DFT results

r2SCAN+rVV10 predicts that one Ne atom in amorphous TiSi2O6 (at one cell's lowest site, centred 3.12 Å from the nearest atom of the undisturbed glass, closest contact Ne to O 3.12 Å, at rest) (remark: a learned potential made the glass) has a q_Bader(Ne) of -0.01 e, a largest atomic displacement u_max (glass atoms only) of 0.02 Å and a host strain energy of 0.00 eV.